Calculated properties

We ran DFT-r2SCAN on the (331) surface plane of C1b MnPtSb and found that its surface energy γ is 1.13 J/m^2. We ran DFT-r2SCAN on the (10-10) surface of Hf2GeC [P63/mmc] and found that its surface energy γ is 1.81 J/m^2. When the (012) surface plane of InGa$_{3}$Ge$_{2}$S$_{2}$ [#7] is calculated with DFT-r2SCAN, the surface energy γ is 0.56 J/m^2. We ran DFT-r2SCAN on the (101) surface plane of Al$_{2}$TeO$_{6}$ [#62] and found that its surface energy γ is 1.60 J/m^2. When the (001) surface plane of FeB-type ZrSi is calculated with DFT-PBEsol, the surface energy γ is 2.07 J/m^2. We ran DFT-r2SCAN on the (110) surface plane of Tl$_{2}$Si$_{2}$Se$_{5}$ [#63] and found that its surface energy γ is 0.10 J/m^2. We ran DFT-r2SCAN on the (100) surface plane of Li$_{10}$BaLa$_{4}$Al$_{4}$SiO$_{20}$ [#8] and found that its surface energy γ is 1.26 J/m^2. When the (111) surface of NaSr2SbTe [P4/nmm] is calculated with r2SCAN+rVV10, the surface energy γ is 0.53 J/m^2. We ran DFT-r2SCAN on the (01$\bar{1}$) surface plane of KTl$_{3}$Cr$_{2}$V$_{2}$Cl$_{10}$F$_{2}$ [#1] and found that its surface energy γ is 0.32 J/m^2. When the (20$\bar{2}$1) surface plane of SrAg$_{35}$ [#187] is calculated with DFT-r2SCAN, the surface energy γ is 0.86 J/m^2. When the (100) surface plane of AcTaO$_{4}$ [#14] is calculated with DFT-r2SCAN (remark: perhaps lowered by a distortion), the surface energy γ is 0.63 J/m^2. We ran DFT-r2SCAN on the (112) surface plane of HfZr$_{3}$O$_{8}$ [#2] and found that its surface energy γ is 1.18 J/m^2. We ran DFT-r2SCAN on the (01$\bar{1}$) surface plane of Sb$_{2}$O(SO$_{4}$)(TeO$_{3}$) [#2] and found that its surface energy γ is 0.38 J/m^2. When the (100) surface plane of NiPb [#129] (nonmagnetic calculation) is calculated with DFT-r2SCAN, the surface energy γ is 0.26 J/m^2. When the (211) surface plane of CuInSi$_{2}$P$_{4}$ [#82] is calculated with DFT-r2SCAN, the surface energy γ is 1.06 J/m^2. We ran DFT-r2SCAN on the (133) surface plane of Ta$_{3}$NbNi$_{2}$ [#42] (nonmagnetic calculation) and found that its surface energy γ is 2.98 J/m^2.